Computed values

Crystal  Case  Method  Remark  Isotropic ³¹P hyperfine coupling a [MHz]  Axial ³¹P hyperfine coupling b (A∥ = a + 2b) [MHz]
zinc-blende indium phosphide  nitrogen at the phosphorus position adjacent to a hydrogen interstitial, charge 0, spin 1/2, about C3v symmetry, nucleus: P with 4 In at 2.55 to 2.56 Å, 6.34 Å from the atom with the most spin, mean of 3 alike  r2SCAN on HSE06 geometries  the isotropic part lacks core polarization  55.5  5.31